First-principles data

formula  space group  method  density of electronic states at ε_F [per eV per atom]
Cr2 Pd9 Sn1  P4/mmm  r2SCAN  0.92
CaPd2Sb2  I4/mmm  r2SCAN  0.35
La2ScGa  P21/m  r2SCAN  0.72
Se3 Zr2  C2/m  r2SCAN  0.50
Ce1 N3 Ta1 Zr1  P21/m  r2SCAN  0.31
B1 Ir2 Si2 Sr2  C2/m  r2SCAN  0.31
Cu5Au2Si  I4/mmm  r2SCAN  0.28
Al5 Ba5 In1  P-6m2  r2SCAN  0.53
Sc3Hf3FeAs2  P-62m  r2SCAN  0.59
La2 Ru1 Si3  Fmmm  r2SCAN  0.71
In1 Ir6 La12  Im-3  r2SCAN  0.77
Bi3 Sr2  Immm  r2SCAN+rVV10  0.47
Ag1 Mg3 Zn2  Cmmm  r2SCAN  0.27
pyrite-type Ir3Te8  R-3  r2SCAN+rVV10  0.31
Y4C2SbS  P-6m2  r2SCAN  0.15
Al3 Mg1 Ni1  P21/m  r2SCAN  0.34
HfCrAl  Amm2  r2SCAN  0.66
As2 Ba1 Mn1 Rh1  I-4m2  r2SCAN  0.46
Pd2 Y1 Zn1  P63/mmc  r2SCAN  0.43
Ge2 Rh1 Tb1  Immm  r2SCAN  0.25
Ga9 Ni2 Sc3  Immm  r2SCAN  0.34
Pt8 Te1  I4/mmm  r2SCAN  0.94
In3 Pd7  C2/m  r2SCAN  0.28
Rh2 Te1  P-62m  r2SCAN  0.38
Ca1 Ga7  C2/m  r2SCAN  0.29
Hf1 Ru5 Si2 Zr2  P4/mbm  r2SCAN  0.19
YCuZnGa2  I-4m2  r2SCAN  0.32
Mg2NiRh  P4/mmm  r2SCAN  0.39
Ir9 Pt1 V2  P4/mmm  r2SCAN  0.76
La4 Sc1 Y15  P4/mmm  r2SCAN  0.74
Ge3 La2 Si1  Fmmm  r2SCAN  0.53
Se4 Sn2 Y1  Cmcm  r2SCAN+rVV10  0.35